Computed values

At the LAK on r²SCAN geometries level, a Zn atom (bonded to 3 O; 3.16 Å from the defect) at an O vacancy with one H 3.5 Å away (charge -1; as H on metal; the missing O was bonded to 3 In and 1 Zn; the metals nearest to the vacant site are Zn at 1.5 Å, Zn at 1.7 Å, Zn at 1.8 Å, Zn at 2.4 Å and Zn at 3.2 Å) in amorphous InGaZnO4 (a-InGaZnO4) (remark: such values missed their lab check; a learned potential made the glass; metals trap two of the electrons, and in HSE06 such forms are almost never as stable as charge +1; includes a lasting rearrangement of the glass) shows a ⁶⁷Zn quadrupole coupling constant (C_Q) of 51.6 MHz. At the HSE06 on r²SCAN geometries level, a Zn atom (bonded to 5 O at 1.93 to 2.45 Å) in non-crystalline In-Zn oxide of metal composition In:Zn = 1:3 (defect-free, melt-quenched sample 7) (remark: such values missed their lab check; a learned potential made the glass) shows a ⁶⁷Zn quadrupole coupling constant (C_Q) of 29.6 MHz. At the HSE06 on r²SCAN geometries level, a Zn atom (bonded to 5 O at 1.90 to 2.40 Å) in non-crystalline Ga-Zn oxide of metal composition Ga:Zn = 1:1 (defect-free, melt-quenched sample 5) (remark: such values missed their lab check; a learned potential made the glass) shows a ⁶⁷Zn quadrupole coupling constant (C_Q) of 28.2 MHz. At the HSE06 on r²SCAN geometries level, a Zn atom (bonded to 4 O; 3.24 Å from the defect) at an O vacancy (charge +2; the missing O was bonded to 1 In, 1 Ga and 2 Zn; nearest metals Zn at 2.1 Å, Zn at 2.3 Å, Ga at 2.3 Å, In at 2.6 Å and Ga at 2.9 Å) in amorphous phase of In-Ga-Zn-O with 1:1:4 cation stoichiometry (remark: such values missed their lab check; a learned potential made the glass) shows a ⁶⁷Zn quadrupole coupling constant (C_Q) of -11.1 MHz. According to LAK on r²SCAN geometries, a Zn atom (bonded to 3 O; 2.93 Å from the defect) at interstitial H (charge +1; as a hydroxyl; nearest metals Ga at 2.3 Å, Ga at 2.5 Å, Ga at 2.5 Å, Ga at 2.7 Å and Zn at 2.8 Å) in non-crystalline Ga-Zn oxide of metal composition Ga:Zn = 2:1 (remark: such values missed their lab check; a learned potential made the glass; includes a lasting rearrangement of the glass; the sign means little, as η is near 1) has a ⁶⁷Zn quadrupole coupling constant (C_Q) of 43.0 MHz. According to HSE06 on r²SCAN geometries, a Zn atom (bonded to 3 O; to 4 O without the defect; 1.63 Å from the defect) at an O vacancy with one H 3.9 Å away (charge -1; as H on metal; the missing O was bonded to 4 Zn; the metals nearest to the vacant site are Zn at 1.6 Å, Zn at 1.8 Å, Zn at 1.9 Å, Zn at 2.1 Å and Zn at 2.9 Å) in amorphous Ga-Zn oxide (Ga:Zn = 1:2) (remark: such values missed their lab check; a learned potential made the glass; it may ionize in a larger cell; metals trap two of the electrons, and in HSE06 such forms are almost never as stable as charge +1) has a ⁶⁷Zn quadrupole coupling constant (C_Q) of -14.3 MHz. According to LAK on r²SCAN geometries, a Zn atom (bonded to 4 O; 2.78 Å from the defect) at interstitial H (charge +1; as a hydroxyl; nearest metals Zn at 2.3 Å, Ga at 2.3 Å, Zn at 2.8 Å, Ga at 2.9 Å and Ga at 3.0 Å) in amorphous phase of In-Ga-Zn-O with 1:3:2 cation stoichiometry (remark: such values missed their lab check; a learned potential made the glass; includes a lasting rearrangement of the glass) has a ⁶⁷Zn quadrupole coupling constant (C_Q) of 33.0 MHz. At the LAK on r²SCAN geometries level, a Zn atom (bonded to 5 O; 3.48 Å from the defect) at an O vacancy (charge 0; the missing O was bonded to 1 In, 1 Ga and 1 Zn; nearest metals Ga at 1.7 Å, Zn at 1.9 Å, In at 2.4 Å, Zn at 3.0 Å and Zn at 3.5 Å) in amorphous phase of In-Ga-Zn-O with 4:2:3 cation stoichiometry (remark: such values missed their lab check; a learned potential made the glass; the sign means little, as η is near 1) shows a ⁶⁷Zn quadrupole coupling constant (C_Q) of -7.2 MHz. According to r²SCAN, a Zn atom (bonded to 4 O; 2.46 Å from the defect) at interstitial H (charge -1; as a hydroxyl; nearest metals Zn at 2.5 Å, In at 2.5 Å, Zn at 2.5 Å, In at 2.9 Å and Zn at 3.1 Å) in non-crystalline In-Zn oxide of metal composition In:Zn = 2:1 (remark: such values missed their lab check; a learned potential made the glass; it may ionize in a larger cell; metals trap two of the electrons, and in HSE06 such forms are almost never as stable as charge +1) has a ⁶⁷Zn quadrupole coupling constant (C_Q) of 15.9 MHz and a quadrupolar asymmetry parameter ηQ of 0.34. At the HSE06 on r²SCAN geometries level, a Zn atom (bonded to 5 O at 2.00 to 2.32 Å) in non-crystalline In-Zn oxide of metal composition In:Zn = 1:1 (defect-free, melt-quenched sample 6) (remark: such values missed their lab check; a learned potential made the glass) shows a ⁶⁷Zn quadrupole coupling constant (C_Q) of -18.1 MHz. At the r²SCAN level, a Zn atom (bonded to 4 O; 3.70 Å from the defect) at an O vacancy (charge +2; the missing O was bonded to 4 Zn; nearest metals Zn at 2.4 Å, Zn at 2.8 Å, Zn at 3.0 Å, Zn at 3.1 Å and Ga at 3.6 Å) in amorphous phase of In-Ga-Zn-O with 1:3:6 cation stoichiometry (remark: such values missed their lab check; a learned potential made the glass; includes a lasting rearrangement of the glass) shows a ⁶⁷Zn quadrupole coupling constant (C_Q) of 24.4 MHz and a quadrupolar asymmetry parameter ηQ of 0.84. At the r²SCAN level, a Zn atom (bonded to 4 O; to 5 O without the defect; 3.53 Å from the defect) at interstitial H (charge -1; as a hydroxyl; nearest metals Zn at 2.7 Å, In at 2.7 Å, Zn at 2.8 Å, Zn at 3.1 Å and Zn at 3.1 Å) in non-crystalline In-Zn oxide of metal composition In:Zn = 1:2 (remark: such values missed their lab check; a learned potential made the glass; it may ionize in a larger cell; metals trap two of the electrons, and in HSE06 such forms are almost never as stable as charge +1; includes a lasting rearrangement of the glass) shows a ⁶⁷Zn quadrupole coupling constant (C_Q) of -9.5 MHz and a quadrupolar asymmetry parameter ηQ of 0.17. At the HSE06 on r²SCAN geometries level, a Zn atom (bonded to 5 O at 1.91 to 2.49 Å) in amorphous phase of In-Ga-Zn-O with 3:1:1 cation stoichiometry (defect-free, melt-quenched sample 8) (remark: such values missed their lab check; a learned potential made the glass) shows a ⁶⁷Zn quadrupole coupling constant (C_Q) of -19.4 MHz. At the r²SCAN level, a Zn atom (bonded to 5 O; 3.48 Å from the defect) at an O vacancy (charge +2; the missing O was bonded to 1 In, 2 Ga and 1 Zn; nearest metals In at 2.3 Å, Ga at 2.3 Å, Ga at 2.4 Å, Zn at 2.9 Å and Ga at 3.0 Å) in amorphous In-Ga-Zn oxide (In:Ga:Zn = 3:2:1) (remark: such values missed their lab check; a learned potential made the glass; the sign means little, as η is near 1) shows a ⁶⁷Zn quadrupole coupling constant (C_Q) of -14.4 MHz and a quadrupolar asymmetry parameter ηQ of 0.92. According to HSE06 on r²SCAN geometries, a Zn atom (bonded to 3 O; to 4 O without the defect; 2.71 Å from the defect) at interstitial H (charge +1; as a hydroxyl; nearest metals Zn at 2.5 Å, Zn at 2.6 Å, Zn at 2.6 Å, Zn at 2.7 Å and Zn at 2.7 Å) in amorphous Ga-Zn oxide (Ga:Zn = 1:5) (remark: such values missed their lab check; a learned potential made the glass; includes a lasting rearrangement of the glass) has a ⁶⁷Zn quadrupole coupling constant (C_Q) of 50.0 MHz. At the HSE06 on r²SCAN geometries level, a Zn atom (bonded to 4 O; 2.66 Å from the defect) at interstitial H (charge -1; as H on metal; nearest metals In at 1.8 Å, Zn at 2.7 Å, In at 2.8 Å, Zn at 2.9 Å and Zn at 2.9 Å) in non-crystalline In-Zn oxide of metal composition In:Zn = 1:5 (remark: such values missed their lab check; a learned potential made the glass; usually not the lowest form at this charge; includes a lasting rearrangement of the glass) shows a ⁶⁷Zn quadrupole coupling constant (C_Q) of -21.9 MHz. At the HSE06 on r²SCAN geometries level, a Zn atom (neighbours O at 1.89, 2.00, 2.02 and 2.06 Å; nearest metal In at 2.98 Å; 3.1 Å from the defect) at an O vacancy (charge +2; the missing O was bonded to 2 In and 1 Ga; nearest metals In at 2.0 Å, Ga at 2.1 Å, In at 2.7 Å, Zn at 3.1 Å and Ga at 3.1 Å) in amorphous phase of In-Ga-Zn-O with 4:1:1 cation stoichiometry (remark: such values missed their lab check; a learned potential made the glass) shows a ⁶⁷Zn quadrupole coupling constant (C_Q) of 31.2 MHz and a quadrupolar asymmetry parameter ηQ of 0.31. According to LAK on r²SCAN geometries, a Zn atom (bonded to 4 O; 2.42 Å from the defect) at interstitial H (charge +1; as a hydroxyl; nearest metals Zn at 2.4 Å, Zn at 2.5 Å, Zn at 2.6 Å, Ga at 2.9 Å and Zn at 3.2 Å) in amorphous phase of In-Ga-Zn-O with 2:1:3 cation stoichiometry (remark: such values missed their lab check; a learned potential made the glass; includes a lasting rearrangement of the glass) has a ⁶⁷Zn quadrupole coupling constant (C_Q) of -11.0 MHz. At the HSE06 on r²SCAN geometries level, a Zn atom (bonded to 5 O; 3.16 Å from the defect) at an O vacancy holding one H (charge -1; as H on metal; the missing O was bonded to 3 In; nearest metals In at 1.9 Å, In at 2.2 Å, In at 2.2 Å, Zn at 3.5 Å and Zn at 3.5 Å) in amorphous phase of In-Ga-Zn-O with 3:1:2 cation stoichiometry (remark: such values missed their lab check; a learned potential made the glass; it may ionize in a larger cell; metals trap two of the electrons, and in HSE06 such forms are almost never as stable as charge +1; includes a lasting rearrangement of the glass; the sign means little, as η is near 1) shows a ⁶⁷Zn quadrupole coupling constant (C_Q) of 7.3 MHz. At the LAK on r²SCAN geometries level, a Zn atom (bonded to 4 O; 2.64 Å from the defect) at interstitial H (charge +1; as a hydroxyl; nearest metals Ga at 2.3 Å, Ga at 2.4 Å, Ga at 2.6 Å, Zn at 2.6 Å and Ga at 3.1 Å) in non-crystalline Ga-Zn oxide of metal composition Ga:Zn = 5:1 (remark: such values missed their lab check; a learned potential made the glass) shows a ⁶⁷Zn quadrupole coupling constant (C_Q) of -26.7 MHz.